Sn₃PtSe₄S₄ [No. 166] | DFT-HSE06 | computed direct band gap: 1.48 eV
TlTaSe3 [Pnma] | DFT-HSE06 | computed direct band gap: 0.65 eV
TiYBaN₃ [No. 15] | HSEsol | computed direct band gap: 2.32 eV | computed E_g^SOC: 2.28 eV | density: 5.75 g cm⁻³ | formation energy with respect to competing phases: 75 meV atom⁻¹
BONH₂ [No. 14] | HSE06+D3 | computed direct band gap: 6.39 eV | density: 1.70 g cm⁻³
ordered BiSbTe₀.₅Se₂.₅S [No. 8] | DFT-HSE06 | computed direct band gap: 1.21 eV
AgInGa2As2S2 [Pmc21] | DFT-HSE06 | computed direct band gap: 1.25 eV | computed E_g^SOC: 1.21 eV | density: 5.02 g cm⁻³ | formation energy with respect to competing phases: 18 meV atom⁻¹
YNbO3 [Pca21] | DFT-HSE06 | computed direct band gap: 2.25 eV | computed E_g^SOC: 2.22 eV
Sn2Ta2O7 [P21] | DFT-HSE06 | computed direct band gap: 3.37 eV
TcRaO₃ [No. 221] | DFT-HSE06 | computed direct band gap: 2.64 eV
MgB₄ (magnesium tetraboride) [No. 62] | DFT-HSE06 | computed direct band gap: 1.08 eV
Cs4GeSe4 [P-43n] | DFT-HSE06 | computed direct band gap: 3.05 eV
Ti₄Hg₃SrO₁₂ [No. 12] | DFT-HSE06 | computed direct band gap: 3.22 eV